Computed values

DFT (r2SCAN) predicts that the (01-18) surface of calcite-type AlBO3 (R-3c) (ending in O over AlBO) has an outward shift δz of outer O atoms with respect to mid-slab of 0.07 angstrom.